According to HSE06 hybrid DFT, ordered CdS0.4Se0.4Te0.2 in P1 has a computed maximum gap around the Fermi energy of 1.226 eV and a computed ε(lowest unoccupied) − ε(highest occupied) of 1.226 eV. At the GGA-PBEsol level, Cu substituting for Fe in FeAlGe in P42/mmc (1 in 8) shows a density of states within about 0.4 eV of the Fermi energy of 0.604 states/eV per atom. At the WC level, La2Rh3Co2B4 in Fmmm shows a density of states within about 0.4 eV of the Fermi energy of 0.412 states/eV per atom. According to HSE06 hybrid DFT, a (11-20)-oriented ordered Mg0.25Cd0.75S0.25Te0.75 surface in P3m1 (6.7 Å film) has a surface energy of 0.23 J/m2. According to r2SCAN+D3(BJ), Ag11AuSn4 in Pm (far pair) (remark: doubtful: it includes the strain energy of another functional's geometry) has a pair binding energy (negative = bound) of 0.029 eV. At the HISS level, a (111)-oriented L12 MnPd3 surface in Pm-3m (6.7 Å film) shows a net spin moment of 1.32 μ_B/atom. According to OFR2, Ti4MoC5 in R-3m has a density of states within about 0.4 eV of the Fermi energy of 0.266 states/eV per atom. At the GGA-PBEsol level, the (001) surface of RhNi5Cu6 in P2/m (18.4 Å film) shows a computed bandgap energy of 0.00 eV. At the HSE12 level, a 2D form of ZrSe2Cl2 in C2/m (1 layer) shows a computed bandgap energy of 2.71 eV. At the optB86b-vdW level, the (010) surface of La2YRhPd2Sn3 in Amm2 (19.6 Å film) shows a work function of 2.92 eV. At the r2SCAN meta-GGA level, ordered Ba0.5Sr0.5Al2S4 in C222 shows a hole effective mass m_h* harmonically averaged over directions of 0.966 m0, a Voigt–Reuss–Hill shear modulus of 22.74 GPa, a polycrystalline Young's modulus (Hill) of 56.95 GPa, a ΔH_mix relative to BaAl2S4 (Cccm) and SrAl2S4 (Cccm) of 1.862 meV per atom, a Voigt-Reuss-Hill Poisson ratio ν_VRH of 0.252 and a polycrystalline longitudinal elastic wave velocity v_l of 4.926 km/s. At the r2SCAN meta-GGA level, neutral Li_S in Li2SO4 (lithium sulphate) in Cmcm (42-atom cell) shows an avg. 1NN radial relaxation around the defect (+ outward, − inward) of -0.089 Å and a maximum change in position of a host atom of 1.105 Å.